Computed values

HSE gives SrRhGa6 in P4/mmm (remark: doubtful: it includes the strain energy of another functional's geometry) a ΔH_f of -0.52 eV atom⁻¹. GGA-PBEsol gives CaPtN in No. 131 a ΔH_f of -0.78 eV atom⁻¹. AM05 predicts that NiAuCd₂ in No. 160 (remark: doubtful: it includes the strain energy of another functional's geometry) has a ΔH_f of 0.12 eV atom⁻¹. optB88-vdW predicts that In₄NP₂As in No. 8 (remark: doubtful: it includes the strain energy of another functional's geometry) has a ΔH_f of -0.07 eV atom⁻¹. r²SCAN gives MgZn₅S₄Se₂ in No. 156 a ΔH_f of -1.04 eV atom⁻¹. DFT-LDA gives NbPdSi in Pnma (remark: doubtful: it includes the strain energy of another functional's geometry) a ΔH_f of -0.76 eV atom⁻¹. GGA-PBEsol predicts that NaLiCa₂AsP in No. 6 has a ΔH_f of -0.89 eV atom⁻¹. AM05 gives Y₂GaCu₃O₆ in No. 12 (remark: doubtful: it includes the strain energy of another functional's geometry) a ΔH_f of -1.98 eV atom⁻¹.